Compound & Case & Method & Remark & Result \\
\hline
amorphous HfO2 with 6.7 OH per nm², then modified (OH replaced by Br: 1.7 per nm²) & recoil ejection of HfBr from the surface, kick along the outward normal to the group HfBr as a whole, which has 5 Hf-O bonds to the surface and whose Hf lies 2.58 Å below the highest atom, 1.19 nm² cell at 0 K, one trajectory after a recoil of 16.45 eV, the departing fragment being the kicked atoms with any ligands that hung on them, less any that have broken away & r²SCAN molecular dynamics & may be off, as the trajectory didn't conserve energy well; a learned potential made the glass & sum of the atomic-sphere magnetic moments of the departing fragment at 14.8 fs 0.00 μB; sum of the atomic-sphere magnetic moments of the departing fragment at 31.3 fs 0.00 μB; sum of the atomic-sphere magnetic moments of the departing fragment at 50.8 fs 0.00 μB; sum of the atomic-sphere magnetic moments of the departing fragment at 73.3 fs 0.00 μB; sum of the atomic-sphere magnetic moments of the departing fragment at 101.78 fs 0.00 μB; sum of the atomic-sphere magnetic moments of the departing fragment at 133.28 fs 0.00 μB \\
H-terminated Si(111) (initially one H per surface Si) with 7.8 H atoms per nm² replaced by I & recoil ejection of SiI from the surface, kick along the outward normal to the group SiI as a whole, which has 3 Si-Si bonds to the surface and whose Si lies 2.45 Å below the highest atom, 1.15 nm² cell at 0 K, one trajectory after a recoil of 29.07 eV, the departing fragment being the kicked atoms with any ligands that hung on them, less any that have broken away & r²SCAN molecular dynamics & - & sum of the atomic-sphere magnetic moments of the departing fragment at 64.35 fs 0.06 μB; sum of the atomic-sphere magnetic moments of the departing fragment at 74.16 fs 0.02 μB; sum of the atomic-sphere magnetic moments of the departing fragment at 121.66 fs 0.48 μB; sum of the atomic-sphere magnetic moments of the departing fragment at 137.27 fs 0.51 μB \\